ordered Ge0.2Si0.8C [Cm] was studied in GLLB-SC (remark: doubtful), where its m_e* equals 0.31 m_e.
Within AM05, Ga2AlP2As [P3m1] is found to have a m_e* of 0.13 m_e.
the magnesium zinc oxide MgZn6O7 [C2/m] (+2.4% uniaxial strain along [010], other dimensions held) was studied in DFT (PBEsol), where its m_e* equals 0.19 m_e.
Within DFT (PBEsol), ordered InGa0.5Al0.5O3 [R3] is found to have a m_e* of 0.22 m_e.
the lanthanum lead sulfide La2PbS4 [I-42d] was studied in DFT (PBEsol), where its m_e* equals 0.47 m_e.
the scandium indium nitride Sc2InN3 [P-3m1] (+2% biaxial strain in the (10-10) plane) was studied in DFT (PBEsol) (remark: doubtful), where its m_e* equals 0.50 m_e.
Within DFT (PBE), ordered Y3Sc0.5In0.5N4 [C2/m] (+2.25% uniaxial strain along [001], other dimensions held) is found to have a m_e* of 0.26 m_e.
ordered Ge0.25Si0.75 [Cm] (+2% uniaxial strain along [001], other dimensions held) was studied in RPBE, where its m_e* equals 0.26 m_e.